First-principles data

Al(CH3CH(CH2)CH3) adsorbed on Al/Ni-terminated NiAl(110) by RPBE//rev-vdW-DF2 (remark: the same calculation in rev-vdW-DF2 missed its lab check) → formation energy (against Al(s), CH4(g) and H2(g)) 2.50 eV
gaseous PO(OH)2⁺, singlet, cation of: dihydroxooxophosphorus by ωB97X-D3(BJ) → shortest P-O distance (center to ligand) 1.431 Å, longest P-O distance (center to ligand) 1.522 Å, smallest O-P-O angle 104 degrees, largest O-P-O angle 128 degrees
MoOBr3 adsorbed on the Mo(111) surface by RPBE//rev-vdW-DF2 (remark: the same calculation in rev-vdW-DF2 missed its lab check on binding energies; some starts fell apart, so it may be short-lived) → harmonic free energy of adsorption at 10 Pa (200 °C) -2.30 eV, harmonic free energy of adsorption at 10 Pa (300 °C) -2.00 eV, harmonic free energy of adsorption at 10 Pa (400 °C) -1.70 eV
4H-SiC [P63mc], interstitial N next to interstitial N, 4H polytype, charge 0, on the C site with 4 Si at 1.89 Å, atom: Si with 2 N at 1.65 to 1.70 Å and 2 C at 1.79 to 1.82 Å, 1.7 Å from the defect by PBEsol ΔSCF on r2SCAN geometries (remark: such values missed their lab check; the frozen core may make Si's shifts 10 to 20% too large) → core-level Si 2p binding-energy shift (relative to the same site in the perfect crystal) -0.23 eV, core-level Si 2p binding-energy shift (relative to the mean over Si's sites in the perfect crystal) -0.21 eV
dried amorphous SiO2 with strained, exposed Si sites and 1.4 free OH/nm², band of the umbrella of CH3 bonded to Si (3 modes per cell) at the reacting site after the step O-H* + SiMe3(NMe2) → O-SiMe3* + HNMe2, simulation cell of 1.5 nm² by r2SCAN+rVV10 (remark: such values missed their lab check in r2SCAN+rVV10; one small patch, and a learned potential made the glass; the product may have lower forms) → harmonic wavenumber (intensity-weighted mean) 1268 cm-1, harmonic wavenumber with D in place of H 1008 cm-1
gaseous Ir(NH2)3, name: triamidoiridium by ωB97X-D3(BJ) → Ir-N distance (center to ligand) 1.849 Å, N-Ir-N angle 120 degrees
amorphous Si3N4 film surface with NH2 and NH site densities of 4.3 and 4.3 nm⁻², respectively, reaction N-H* + MoCl5 → N-MoCl4* + HCl at a full inhibitor layer of acetylacetone (enol) (bound by Hacac + NH2* → C5H7O2* + NH3; 3.4 per nm²), less one molecule per cell,, cell footprint 1.16 nm², gas pressure set to 10 Pa by transition-state theory on HSE06-D3(BJ)//r2SCAN+rVV10 (remark: not checked against measurements; from a constrained structure, not a true saddle; its edge-sharing tetrahedra may be unusually reactive; one patch of a glass that a learned potential made; the slab has a lower form; the true top may be higher; with estimated vibrations) → Arrhenius activation energy of the reaction from the adsorbed state (400 °C) 1.59 eV, log10 of the rate constant of the reaction from the adsorbed state in s⁻¹ (400 °C) 1.3, log10 of the reaction probability per collision (400 °C) -7.5
hydroxylated MgO(111) substrate with 13.1 × 10¹⁴ bridging OH groups/cm², C atom (bonded to 3 H and Al; one of 3 alike) of intact adsorbed AlMe3, surface coverage 1.09 nm⁻² by r2SCAN ΔSCF on r2SCAN+rVV10 geometries (remark: not checked against measurements) → core-level C 1s binding-energy shift (relative to C bonded to 3 H and Al in gaseous AlMe3) -3.07 eV, initial-state part of the C 1s shift (relative to C bonded to 3 H and Al in gaseous AlMe3) -2.17 eV, final-state (screening) part of the C 1s shift (relative to C bonded to 3 H and Al in gaseous AlMe3) -0.90 eV
elemental silicon [Fd-3m], (111) ISF, 3% out-of-plane tensile strain, with work against the resulting constant stress counted in the energy, periodic array with 45 Å spacing by HSE06 on r2SCAN geometries (remark: not checked against measurements; a shift away from the gap comes only from the repetition) → computed band gap narrowing 0.022 eV, valence band edge relative to the perfect crystal's 0.059 eV, conduction band edge relative to the perfect crystal's 0.037 eV
gaseous SeI⁺, triplet, cation of: selenium monoiodide by B2GP-PLYP-D3(BJ)//ωB97X-D3(BJ) (remark: the singlet is spin-contaminated, so the true gap is probably about twice this) → electronic energy of the singlet relative to the triplet 0.28 eV
amorphous gallium zinc oxide with an atomic Ga:Zn ratio of 1:2, Zn atom (bonded to 4 O at 1.92 to 2.12 Å), non-defective cell, melt-quench realization 1 by r2SCAN with semicore states (remark: such values missed their lab check; a learned potential made the glass) → quadrupole coupling C_Q of ⁶⁷Zn -21.0 MHz
tantalum cluster containing 2 atoms, supported on copper(111), putative global minimum, unreacted with the surface by PBEsol (remark: the same calculation in r2SCAN+rVV10 missed its lab check) → binding energy per atom against isolated adatoms (positive if bound) 1.31 eV, energy to detach one atom as an isolated adatom 2.63 eV, energy per atom relative to the bulk metal 3.04 eV, binding energy per atom against free atoms (positive if bound) 5.90 eV
aminated monoclinic HfO2(001), with 3.8 bridging NH2 and 3.8 bridging OH per nm², band of the O-H stretch of hydrogen-bonded OH bonded to two Hf (4 modes per cell), simulation cell of 1.1 nm² by r2SCAN+rVV10 (remark: such values missed their lab check in r2SCAN+rVV10; rough for a hydrogen-bonded group) → anharmonic wavenumber (Morse estimate) 2740 cm-1
gaseous CFClBrI, name: bromochlorofluoroiodomethane by r2SCAN-D4//ωB97X-D3(BJ) (remark: this method's mean absolute error is over its lab check's limit) → vertical ionization energy 9.56 eV
anatase TiO2 with 2 Er for Ti and 1 O vacancy in 8 formula units, lowest arrangement found, stress-free by r2SCAN+rVV10 (remark: this method missed its lab check; the anatase cell is probably only metastable; the anatase cell is partly reconstructed; these methods wrongly put other TiO2 phases below rutile) → energy relative to the rutile phase -63.7 meV per formula unit
O-deficient site (V_O) with added N close to the a-Al2O3/a-In3GaZn2O8 interface, 0.4 Å deep in a-Al2O3, measured from interface 2 by HSE06 (remark: one site in one model; shallow levels aren't counted; includes a wider rearrangement of the stack) → stable charge with the Fermi level at the VBM of amorphous In3GaZn2O8 4 e, stable charge with the Fermi level at the CBM of amorphous In3GaZn2O8 -1 e
C6* (ring) → C6* (chain) on Mo3Si(110) (Si-terminated), chain-C6: a chain of bare carbon atoms, ring-C6: a ring of bare carbon atoms by RPBE//rev-vdW-DF2 (remark: not checked against measurements) → reaction energy (each species adsorbed separately) -0.70 eV
AlH2Cl* → AlH2* + Cl* on Al/Rh-terminated RhAl(110) by rev-vdW-DF2 (remark: this method missed its lab check) → activation barrier from the adsorbed reactant 0.63 eV, energy of the transition state relative to the gas-phase reactant -2.51 eV
(Mg, Ta)-codoped w-AlN with Mg on 25% and Ta on 12.5% of cation sites, (0001) growth plane, -1% biaxial strain, one quasi-random Al30Mg12Ta6N48 simulation cell, free of domain walls by r2SCAN+rVV10 (remark: not checked against measurements) → piezoelectric constant e33 1.76 C/m², piezoelectric constant e31 -0.61 C/m², piezoelectric constant e15 -0.35 C/m², piezoelectric constant e31,f of a clamped film -1.37 C/m²
CH3CH2CH adsorbed on Ru(10-15) by rev-vdW-DF2 → net Bader charge on the adsorbate -0.33 e, work function change on adsorption (one adsorbate per 1.35 nm²) -0.20 eV, highest harmonic wavenumber of the adsorbate 3007 cm-1
a-In–Ga–Zn–O with cation ratio In:Ga:Zn = 3:1:1, O atom (bonded to 4 In at 2.20 to 2.26 Å), non-defective cell, melt-quench realization 1 by r2SCAN with semicore states (remark: such values missed their lab check; a learned potential made the glass) → quadrupole coupling C_Q of ¹⁷O 2.44 MHz
hydroxylated bixbyite In2O3(111), with 3.4 bridging OH per nm², band of the Hf-O stretch of O bonded to Hf and three In (mixed with the skeletal bend at In bonded to six O; one mode per cell) at the reacting site after the step O-H* + HfCl4 → O-HfCl3* + HCl, 1.8 nm² cell by PBEsol (remark: the product may have lower forms) → mean length of the stretching bonds 1.944 Å
anatase TiO2 [I41/amd], Sb on Ti's site, charge +1, atom: O with 1 Sb at 1.98 Å and 2 Ti at 2.01 Å, 2.0 Å from the defect by r2SCAN → Bader charge of O (ground state) -1.21 e, change in the Bader charge of O (from the perfect crystal) -0.05 e
Si•(O₂Si) dangling bond near the Si(001)/SiO2 boundary in interface model 2, 0.9 Å into the amorphous SiO2 from interface 1, total charge 0, reaction: Si• + H2O → Si-OH + H by r2SCAN (remark: one path at one site in one model; the bonds that change differ from those named; only H's modes are counted; not checked against measurements) → zero-point correction to the forward barrier (with hydrogen) -0.269 eV, zero-point correction to the forward barrier (with deuterium) -0.190 eV, zero-point correction to the reverse barrier (with hydrogen) 0.017 eV, zero-point correction to the reverse barrier (with deuterium) 0.012 eV, zero-point correction to the reaction energy (with hydrogen) -0.286 eV, zero-point correction to the reaction energy (with deuterium) -0.202 eV
Cl ligand transfer (C5H5)TiCl3(a) + AlH(CH3)2(a) → (C5H5)TiCl2(a) + AlH(CH3)2Cl(a) on the (110) face of Al3Ti terminated by aluminum by rev-vdW-DF2 → Ti-Cl distance in the transition state (breaking bond) 3.09 Å, Cl-Al distance in the transition state (forming bond) 3.38 Å, magnitude of the transition state's imaginary frequency (rigid slab) 52 cm-1, net Bader charge on the adsorbate in the transition state -2.05 e, zero-point correction to the forward barrier 0.00 eV
SiHOC(CH3)(CHC(CH3)(O))(ads) → SiOC(CH3)(CHC(CH3)(O))(ads) + H(ads) on Rh(111) by r2SCAN+rVV10//rev-vdW-DF2 (remark: not checked against measurements; the slab's lower magnetic state isn't used) → reaction energy (each species adsorbed separately) -0.14 eV
isolated neutral Cu–Sr atom pair, lowest electronic state found, relative to the separated-atom limit by scalar-relativistic ωB97M-V (remark: not checked against measurements) → interaction energy (2 Å apart) 1.309 eV, interaction energy (2.2 Å apart) 0.033 eV, interaction energy (2.4 Å apart) -0.663 eV
vulcanite copper(II) telluride, relaxed using the r2SCAN functional, a the shortest axis and c the longest by PBEsol (remark: without dispersion, so weakly bound layers or chains may lie too far apart; the lattice has imaginary phonons at 295 K in one or more functionals) → ballistic conductance per area (across the (001) plane) 0.0644 ×10¹⁵ S/m², ballistic conductance per area (across the (100) plane) 0.609 ×10¹⁵ S/m², ballistic conductance per area (across the (010) plane) 0.456 ×10¹⁵ S/m², ballistic conductance per area (across the (110) plane) 0.640 ×10¹⁵ S/m², ballistic conductance per area (across the (101) plane) 0.558 ×10¹⁵ S/m², ballistic conductance per area (across the (011) plane) 0.402 ×10¹⁵ S/m²
gas-phase dissociative electron attachment e⁻ + ZnMe(Me-amd) → Zn(Me-amd)⁻ (rearranged) + CH3, Me-amd: N,N'-dimethylacetamidinato by r2SCAN-D4//ωB97X-D3(BJ) (remark: not checked against measurements) → thermochemical threshold energy at 0 K 1.64 eV
borophosphosilicate glass with a 3:2:14 molar ratio of boron to phosphorus to silicon (model composition Si28B6P4O75), reaction Si-O + H2 → Si-H + H-O of one molecule with one Si-O bond, one site chosen for a low-lying TS, d(Si–O) = 1.6 Å, ∠Si–O–Si = 149°, 4 O on the attacked Si, 2 Si on the leaving O by PBE0-D3(BJ) on r2SCAN+rVV10 geometries (remark: the glass is a bond-switching model) → computed gap of the cell at Γ (before the molecule comes) 7.63 eV, computed gap of the cell at Γ (with the molecule beside it, before it reacts) 7.67 eV, computed gap of the cell at Γ (in the product) 7.63 eV
gas-phase reaction [Ga(OiPr)]2 → 2 Ga(OiPr) by ωB97M-V//PBE0-D3(BJ) (remark: not checked against measurements) → dissociation enthalpy at 298 K 123.3 kJ/mol, Gibbs energy of reaction at 298 K and 1 bar 63 kJ/mol, Gibbs energy of reaction at 500 K and 1 bar 21 kJ/mol, Gibbs energy of reaction at 700 K and 1 bar -20 kJ/mol
polar orthorhombic ZrO2 (space group 29) with cation-site Mg at 6.25% and compensating O vacancies on 3.12% of the O sublattice, σ = 0, Zr30Mg2O62 SQS (one configuration), monodomain, direction 1 = longest axis, direction 3 = +P defined from the fluorite structure by HSE06 (remark: not checked against measurements) → piezoelectric constant e33 -0.65 C/m², piezoelectric constant e31 -0.83 C/m², piezoelectric constant e32 -1.32 C/m², piezoelectric constant e15 -0.06 C/m², piezoelectric constant e24 0.74 C/m²